- individual copper atom adsorbed on the (111) surface of aluminum under an equibiaxial compressive strain of 3%: r2SCAN+rVV10 (remark: not checked against measurements) Ea for hopping along the fast-diffusion direction 0.044 eV, surface exchange barrier 0.544 eV
- reaction Ni(dmap)2* + H* → Ni(dmap)* + Hdmap* on Ni/Si-terminated NiSi(010) (axes b < a < c), Hdmap: 1-dimethylamino-2-propanol, dmap: 1-dimethylamino-2-propoxide: r2SCAN+rVV10//rev-vdW-DF2 (remark: this method puts whole depositions too far uphill) ΔrE for separately adsorbed species -0.94 eV
- COOH adsorbed on Mo(110) precovered with 1.7 (CH3)3CN per nm², 1.75 nm² cell: rev-vdW-DF2 (remark: this method missed its lab check on clean surfaces; the clean surface's cell may differ in width) adsorption energy difference from the bare surface (positive if weaker) -0.10 eV
- cassiterite (tin(IV) oxide), Y-for-Sn substitution (Y_Sn), charge 0, spin 1/2, about Cs symmetry, nucleus: Sn with 6 O at 1.99 to 2.15 Å, 2.15 Å from the atom with the most spin: r2SCAN on HSE06 geometries (remark: the isotropic part lacks core polarization) Fermi contact term of the ¹¹⁹Sn hyperfine interaction 121 MHz, axial component b of the tin-119 hyperfine tensor (A∥ = A_iso + 2b) 4.57 MHz
- the gas-phase oxidative addition RhCp(CO) + H2S → RhHCp(SH)(CO): ωB97X-D3(BJ) entropy change from separated reactants to the transition state on the singlet potential energy surface at 298 K and 1 bar -151.6 J/(mol K), vibrational zero-point component of Δ‡H on the singlet PES referenced to the separated reactants 7.1 kJ/mol
- gas-phase dissociative electron attachment e⁻ + ScH(iPr)2 → ScH(iPr) + iPr⁻: CCSD(T)//ωB97X-D3(BJ) (remark: not checked against measurements) thermochemical onset at 0 K 3.07 eV
- zinc-blende Si0.5Ge0.5, F-Sb pair (F_i–Sb_Si), an ordered alloy, charge 0, Cs symmetry, local vibrational mode: the 5th highest of 5 found about its light atoms, in a phonon gap: DFT (r2SCAN) (remark: the defect has a further local mode, which wasn't calculated) proportion of the vibrational mode's kinetic energy localised on the fluorine of the defect 0.57, fraction of the mode's kinetic energy on a nearby Ge atom (larger contribution of 2 such atoms) 0.07, squared amplitude of the normalized mass-weighted eigenvector on a nearby Ge atom (smaller value of 2 such atoms) 0.07, vibration angle of the defect's F atom from a ⟨110⟩ direction 1 degrees
- amorphous Ga-Zn-O with Ga:Zn = 1:1, Zn atom (bonded to 5 O; 3.67 Å from the defect) at an O vacancy with one H 2.8 Å away (charge -1; as H on metal; the missing O was bonded to 2 Ga and 1 Zn; the metals nearest to the vacant site are Ga at 1.5 Å, Zn at 1.9 Å, Ga at 2.1 Å, Zn at 3.3 Å and Ga at 3.4 Å): LAK on r2SCAN geometries (remark: such values missed their lab check; a learned potential made the glass; metals trap two of the electrons) ⁶⁷Zn quadrupolar coupling constant C_Q 35.5 MHz